Calculated properties

| Compound | Symmetry | Case | Functional | Remark | Result |
|---|---|---|---|---|---|
| NaLiTa2O6 | R32 | +4.5% uniaxial strain along [1-100], other dimensions held | PBE | - | electron effective mass 0.53 m_e |
| scandium ruthenium germanide (ScRuGe) | No. 189 | ε_biax = -3.6% in the (0001) plane | r2SCAN | - | volume 15.7 Å³/atom |
| In2SbBr | - | sheet | vdW-DF-C09 | doubtful | ionization potential 4.13 eV |
| lithium lanthanum lead phosphide (LiLaPbP2) | No. 47 | - | PBE | - | volume 22.2 Å³/atom |
| cadmium mercury iodide (CdHgI4) | No. 12 | - | PBE | - | calculated smallest direct gap 1.222 eV |
| GeSc2Te4 | - | 2D sheet | LDA | - | electron affinity 4.75 eV |
| manganese bismuth arsenide (Mn4Bi3As) | No. 187 | - | MACE-MPA-0 (machine-learned potential) | - | bulk modulus 60 GPa |
| MoReS2Se2 | No. 187 | - | optB88-vdW | - | lowest optical phonon at the zone centre (negative if imaginary) 27.91 cm⁻¹ |
| GaAlPSb | No. 119 | - | PBE | - | hole mass (harmonic mean over directions) 0.148 m_e |
| BiSbTe3 | - | 2D sheet, biaxially strained in plane by +1% | PBEsol | - | ionization potential 5.17 eV |
| In3PAs2 | No. 119 | - | GFN1-xTB (tight binding) | - | bulk modulus 57 GPa |
| SnGeO2 | P4/nmm | +1.5% biaxial strain in the (001) plane, other dimensions held | HSE06@PBE | - | calculated band gap 1.77 eV |
| hafnium molybdenum nitride (HfMo2N3) | No. 187 | ε_biax = +2.4% in the (0001) plane | PBE | - | density of states within about 0.4 eV of the Fermi level 0.443 states/eV per atom |
| HfZr4C2N3 | No. 8 | -2.4% biaxial (001) strain at constant perpendicular cell length | PET-MAD-S 1.6 (machine-learned potential) | - | energy relative to the unstrained cell 25.02 meV/atom; mean in-plane stress, positive in tension -14.27 GPa |
| Zr2CN | P4/mmm | - | r2SCAN+SOC | - | density of states within about 0.2 eV of the Fermi level 0.236 states/eV per atom; mean Fermi velocity 8.543 10⁵ m/s |
| InGaO3 | R-3 | -2.4% biaxial strain in the (0001) plane | PBEsol | - | lattice constant a 5.116 Å; lattice constant c 14.43 Å; density 7.084 g/cm³; mean distance to the nearest neighbour 1.966 Å; shortest distance from Ga to its first shell of neighbours 1.935 Å; longest distance from Ga to its first shell of neighbours 2.044 Å |